DFT results

At the GGA-PBEsol level, a Sn_Al center in orthorhombic RuNiGaAl (#47) (sublattice concentration 1/8) shows a substitution energy of 1.9 eV.
According to GGA-PBEsol, a Fe_Rh center in skutterudite RhAs₃ (sublattice concentration 1/8) has a substitution energy of 0.8 eV.
According to PET-OMat-S (machine-learned potential), an As_Sn center in hexagonal PtSn (sublattice concentration 1/24) has a substitution energy of 0.7 eV.
At the GGA-PBEsol level, a Te_Sb center (site 1 of 2) in monoclinic ordered In₀.₇₅Ga₀.₂₅Sb (#5) (sublattice concentration 1/12) shows a substitution energy of -0.3 eV.